First-principles data

| Crystal | Symmetry | Theory | Result |
|---|---|---|---|
| Sr₂CuAg₃Te₄ | C222, #21 | r2SCAN meta-GGA | m_h* (harmonic average over directions) 0.473 m_e; maximum zone-centre vibrational frequency of the computational cell 135.2 cm^-1; mixing energy relative to SrAg₂Te₂ and SrCu₂Te₂ in the I4/mmm structure 18.79 meV per atom |
| SnPb₃ | P4̄m2, #115 | PBEsol+D3(BJ) | calculated energy band gap 0.0 eV |
| VBiO₅ | C2/c, #15 | DFT (PBEsol) | mean atomic volume 16 A^3/atom |
| Hf₂TiO₆ | C2/m, #12 | DD-RSH-CAM | calculated energy band gap 6.3 eV |